Calculated properties

transition-state theory on rev-vdW-DF2//r2SCAN+rVV10 run on methylated a-SiO2 representing SiOCH, with surface densities of 2.8 nm⁻² for Si-CH3 and 1.4 nm⁻² for OH, reaction O-[C3H9Si]* + Ru(EtCp)2 → O-Ru(EtCp)* + [C3H9Si]EtCp (Ru(EtCp)2 = bis(ethylcyclopentadienyl)ruthenium) at a full inhibitor layer of hexamethyldisilazane (bound by SiMe3(NHSiMe3) + H* → SiC3H9* + SiC3H11N; 0.7 per nm²), 1.45 nm² slab cell, gas phase at 10 Pa (remark: not checked against measurements; from a constrained structure, not a true saddle; one patch of a glass that a learned potential made; the final products' energy is unknown; the slab may have a lower form; with estimated vibrations) finished: log₁₀ of the net reaction rate per surface site (s⁻¹) at 150 °C, side reactions ignored = -45.4, log₁₀ of the net reaction rate per surface site (s⁻¹) at 250 °C, side reactions ignored = -36.9, log₁₀ of the net reaction rate per surface site (s⁻¹) at 350 °C, side reactions ignored = -31.2